Simulation summary

formula	symmetry	case	experimental value	method	remark	calculated VBM–CBM gap [eV]
Cs$_3$Zn$_4$Sb$_5$O$_{18}$	C2/m, no. 12	-	-	HSE06	-	2.17
NaHg$_2$	P6/mmm, no. 191	-	band gap = 0 eV (hexagonal, a metal, no gap)	PBE	-	0.00
Na$_3$OsO$_6$	P2$_1$, no. 4	-	-	r2SCAN	-	1.55
Cu$_2$PdBr$_4$	P4/mcc, no. 124	-	-	HSE06	-	1.01
CsKSe	F$\bar{4}$3m, no. 216	-	-	HSE06	-	2.72
SmAuBi$_2$	P4/nmm, no. 129	-	-	HSE06	4f levels left out	0.00
ScRh$_2$Al	P6$_3$/mmc, no. 194	-	-	r2SCAN	-	0.00
MnTi$_3$O$_6$	P1, no. 1	-	-	r²SCAN+U	-	0.69
Ba2CaAl3Si3	P-6m2	-	-	r2SCAN	-	0.00
AuSbCl7	C2	-	-	HSE06	-	2.28
Na$_2$Ba(CO$_3$)$_2$	R$\bar{3}$, no. 148	-	-	HSE06	-	5.75
LiFe$_2$O$_2$(PO$_4$)	C222, no. 21	-	-	r²SCAN+U	-	2.06
Hf3Sn2Se8	R-3m	-	-	HSE06	-	0.71
SnNb$_3$S$_6$	P$\bar{3}$1m, no. 162	-	-	r2SCAN	-	0.00
Lu(OH)F2	Pnma	-	-	HSE06	-	7.50
Y$_2$O$_3$	R$\bar{3}$c, no. 167	-	Y2O3 (cubic, Ia-3): band gap = 5.6 eV	HSE06	-	6.05
KLiIr$_2$Te$_4$	P$\bar{3}$m1, no. 164	-	-	r2SCAN	-	0.55
CaPt(CN)$_2$	C2/m, no. 12	-	-	PBEsol	-	0.44
NbCoAs	Pnma	-	-	PBE	-	0.00
Mg2MnN3	Cmc21	-	-	r2SCAN	-	0.68
HfClF$_3$	Fmmm, no. 69	-	-	HSE06	-	4.67
RbAlS$_2$	C2/c, no. 15	-	-	HSEsol	-	4.35
NaCaGaH6	Pc	no spin	-	r2SCAN	-	2.36
RbTmO$_2$	R$\bar{3}$m, no. 166	-	-	r2SCAN	4f levels left out	4.16
RbV$_2$HSe$_2$	P4/mmm, no. 123	-	-	r2SCAN	-	0.39
CrV$_2$O$_4$(O$_2$)	Pc, no. 7	-	-	r²SCAN+U	-	0.93
ordered Rb$_{0.25}$Li$_{0.75}$F	P$\bar{6}$2c, no. 190	-	-	r²SCAN0	-	9.25
Ga$_2$TeSe$_2$	I4$_1$md, no. 109	-	-	HSEsol	-	2.51
Ca2Lu2O5	Cmcm	-	-	HSE06	-	5.11
CaZn(CO$_3$)$_2$	R32, no. 155	-	-	r2SCAN	-	4.56
Pd$_2$S$_3$Cl	C2/m, no. 12	-	-	HSE06	-	1.23
LiScSi2O6	Pbcn	-	-	DD-r²SCANH	-	9.16